Computed values

Calculations on ReMo2Mn (space group F-43m) with MS2 (remark: not the ground state) yield a magnetic moment of 0.55 μ_B/atom.
With LDA, we obtain for AlGaSnI6 (space group R3) (+1% uniaxial strain along [1-100]) an atomic volume of 36.0 Å³/atom.
Calculations on ordered ScOBr0.5I0.5 (space group P4mm) with rev-vdW-DF2 (remark: doubtful) yield an effective mass of electrons of 3.68 m₀.
Calculations on Be2Sn2P3Bi (space group C2) with GGA-PBEsol yield a lowest ω_opt(Γ) (< 0 if imaginary) of 70.07 cm-1.
Calculations on AgNi4Sn (space group F-43m) (on the lattice of AgCu4Sn) with MACE-MPA-0 (machine-learned potential) (remark: without LO-TO splitting) yield a highest optical phonon frequency at Γ of 247 cm-1.
With r²SCAN, we obtain for LiVCoAl (space group F-43m) an atomic volume of 11.7 Å³/atom.
With GGA-PBEsol, we obtain for SrAuPdSi2 (space group I-4m2) a basal-plane ρλ of 13.76 10⁻¹⁶ Ω m², a (ρλ)_c of 10.82 10⁻¹⁶ Ω m², a Hill-averaged Poisson ratio of 0.299, a polycrystalline longitudinal sound velocity of 4.598 km s⁻¹, a polycrystalline shear wave velocity of 2.460 km s⁻¹ and a Debye temperature from elastic wave velocities of 308.3 K.
With r²SCAN, we obtain for YNiHgGe2 (space group I-4m2) (+2.25% biaxial strain in the (001) plane, other dimensions held) a D(E) averaged from about 0.2 eV below to about 0.2 eV above EF of 0.266 states/eV per atom, a strain energy of 12.05 meV/atom and a half-trace of the in-plane stress tensor (compression negative) of 4.290 GPa.
With r2SCAN+D3(BJ), we obtain for LaSe2Cl2 (space group C2/m) a formation energy of -1.78 eV atom⁻¹.
Calculations on RuPt (space group P4/nmm) with GGA-PBEsol yield a bulk modulus K of 313 GPa.
With r2SCAN+rVV10+SOC, we obtain for Rb2NaInBr4 (space group P2/m) an effective mass of electrons of 0.61 m₀.
With PBEsol+SOC, we obtain for Cs2MoOBr5 (space group I4mm) a magnetic moment of 0.11 μ_B/atom.
With vdW-DF-cx, we obtain for WCdInF6 (space group P312) an elastic modulus C11 of 10.13 GPa, an elastic modulus C12 of 34.40 GPa, an elastic modulus C13 of 4.16 GPa, an elastic modulus C33 of 15.63 GPa and an elastic modulus C44 of 1.33 GPa.
Calculations on ordered MgS0.5Te0.5 (space group P3m1) (-1% uniaxial strain along [0001]) with vdW-DF3-opt2 yield a calculated lowest direct band-gap energy E_dir of 1.497 eV.
With GGA-PBEsol, we obtain for Rb2LiAgThO4 (space group Cm) an effective mass of electrons of 0.68 m₀.
Calculations on MgTlF3 (space group Pm-3m) (at 2 GPa) with GGA-PBEsol yield a lowest ω_opt(Γ) (< 0 if imaginary) of 99.88 cm-1, an average high-frequency dielectric constant of 3.315, a long-wavelength index of refraction (isotropic average) of 1.821 and a double refraction (ne − no) of 0.000.